When a neutral silicon self-interstitial in La2RhSi3 [P6/mmm] (cell size N_atoms = 24) is calculated with r²SCAN, the electronic density of states near the Fermi level (within about 0.4 eV) is 0.363 states/eV per atom.
When P substituting for N in Sc3InN2 [P63/mmc] (25% P) is calculated with AM05, the electronic density of states near the Fermi level (within about 0.4 eV) is 0.376 states/eV per atom.
When a neutral Al-on-Ir antisite in IrCuAl2 [Cmme] (32-atom cell) is calculated with PBEsol, the electronic density of states near the Fermi level (within about 0.4 eV) is 0.247 states/eV per atom.
We ran vdW-DF3-opt1 on TiNb2TaC4 [P4/mmm] and found that its electronic density of states near the Fermi level (within about 0.4 eV) is 0.351 states/eV per atom.
When a zinc-on-gallium substitution in Mg2Ir5GaB2 [P4/mbm] (1 in every 4 substituted) is calculated with HSE06, the electronic density of states near the Fermi level (within about 0.4 eV) is 0.213 states/eV per atom.
When Ru3Ir [P6_3/mmc] is calculated with GAM, the electronic density of states near the Fermi level (within about 0.4 eV) is 0.911 states/eV per atom.
When a neutral vacant zinc site (next to 3 Al and 9 Zn) in Zn4Al3 [P6_3/m] (cell size N_atoms = 28) is calculated with r²SCAN, the electronic density of states near the Fermi level (within about 0.4 eV) is 0.336 states/eV per atom.
When BaSrSn2Zn2Sb4 [Cm] is calculated with HSE06, the electronic density of states near the Fermi level (within about 0.4 eV) is 0.090 states/eV per atom.